C6H6ClN3O2 (Pc) by HSE06 hybrid DFT → theoretical E<sub>g</sub> 4.15 eV
Sc-Ir-Ga compound Sc<sub>2</sub>Ir<sub>3</sub>Ga (P-3m1, trigonal) by r2SCAN meta-GGA → formation energy from the elements -0.94 eV/atom
BaSr<sub>2</sub>Ti<sub>2</sub>O<sub>7</sub> (barium strontium titanium oxide) (I4/mmm, tetragonal) by r2SCAN meta-GGA → ratio of bulk modulus to shear modulus 1.66, compressional wave velocity 7.07 km s⁻¹, shear sound velocity 4.08 km s⁻¹, average elastic wave velocity v<sub>m</sub> 4.53 km s⁻¹, Debye temp. 569 K, minimum lattice thermal conductivity 1.5 W/(m·K)
PdBiSb (palladium bismuth antimonide) (F-43m, cubic) by r²SCAN+rVV10 → bulk modulus B 92 GPa
Ag-Au-Zn compound Ag<sub>2</sub>Au<sub>2</sub>Zn (C2/c, monoclinic) by r2SCAN meta-GGA → principal component of the electric field gradient at the silver site -1.68 ×10²¹ V/m², electric field gradient asymmetry η at the silver nucleus 0.49, principal component of the electric field gradient at the zinc site -1.25 ×10²¹ V/m², electric field gradient asymmetry η at the zinc nucleus 0.79, magnitude of the Zn quadrupole coupling constant 3.70 MHz, highest Zn NQR frequency 1.01 MHz
K3Na3CrBr8 (C2/m) by r²SCAN+U+rVV10 → J<sub>s</sub> 0.10 T
W-Fe-Ir compound W<sub>2</sub>Fe<sub>3</sub>Ir<sub>4</sub> (C2/m, monoclinic) by r2SCAN meta-GGA → size of the spin moment per tungsten atom with spin-orbit interaction included 0.25 μ_B, size of the spin moment per iron atom with spin-orbit interaction included 2.87 μ_B, size of the spin moment per iridium atom with spin-orbit interaction included 0.13 μ_B, total m<sub>s</sub> (with SOC) 8.19 μB per formula unit
SrPd<sub>2</sub>Sb (strontium palladium antimonide) (Pna2<sub>1</sub>, orthorhombic) by r2SCAN meta-GGA → volume 22.3 Å^3/atom
CaCo4Ga8 (I4/mmm) by r2SCAN meta-GGA → volume scaling exponent of the magnetic moment 2.95, hydrostatic bulk modulus 107 GPa
Br<sub>8</sub>H<sub>2</sub>RbSb (P-1, triclinic) by r²SCAN+rVV10 → formation energy from the elements -0.66 eV/atom
ordered Zr<sub>0.2</sub>Ti<sub>0.8</sub>Ru (P4/mmm, tetragonal) by r2SCAN meta-GGA → R at λ = 450 nm 63 %, R at λ = 550 nm 58 %, R at λ = 633 nm 58 %, R at λ = 650 nm 58 %
Sc-Pd-Zn-In compound Sc<sub>4</sub>PdZn<sub>2</sub>In (R-3m, rhombohedral) by r2SCAN meta-GGA → volume-normalized absorption cross section of a small nanosphere in water (400–700 nm) 18 μm²/μm³, volume-normalized absorption cross section of a small nanosphere in water (700–1350 nm) 8.6 μm²/μm³
Mo-Pd-Zn compound MoPd<sub>12</sub>Zn<sub>3</sub> (P4/mmm, tetragonal) by r2SCAN meta-GGA → electron occupation of the 4d subshell per molybdenum atom 5.0, occupied Mo 4d band centre relative to E<sub>F</sub> -3.16 eV, electron occupation of the 4d subshell per palladium atom 9.3, occupied Pd 4d band centre relative to E<sub>F</sub> -2.80 eV, electron occupation of the 3d subshell per zinc atom 10, occupied Zn 3d band centre relative to E<sub>F</sub> -6.92 eV
Y<sub>6</sub>PdTe<sub>2</sub> (yttrium palladium telluride) (Pnma, orthorhombic) by r²SCAN+rVV10 → mean Bader effective charge Q<sub>B</sub> of Y 1.01 e, mean Bader effective charge Q<sub>B</sub> of Pd -2.73 e, mean Bader effective charge Q<sub>B</sub> of Te -1.66 e
SrPaMoO6 (P-31c) by r²SCAN + spin-orbit coupling → spin contribution to the magnetization 0.08 T
La3Cu2Sn4 (C2/m) by r2SCAN meta-GGA → mean Bader effective charge Q<sub>B</sub> of La 1.39 e, mean Bader effective charge Q<sub>B</sub> of Cu -0.39 e, mean Bader effective charge Q<sub>B</sub> of Sn -0.85 e